Computed values

crystal; symmetry; theory; result
C₁₀H₁₁BrO₃; Cc, monoclinic; r²SCAN+rVV10; "bulk over shear modulus 2.24; longitudinal sound speed 3.38 km/s; transverse sound speed 1.79 km/s; mean sound speed 2.00 km/s; Debye temperature 283 K; minimum lattice thermal conductivity 0.87 W/(m K)"
AuIr₂La₆Rh; R3, rhombohedral; r²SCAN; "plasma frequency 1.84 eV; rms Fermi velocity 2.51 ×10⁵ m/s; resistivity times mean free path 38.9 ×10⁻¹⁶ Ω m²; lowest plasma frequency 1.82 eV; highest plasma frequency 1.88 eV; resistivity times mean free path along best axis 38.9 ×10⁻¹⁶ Ω m²"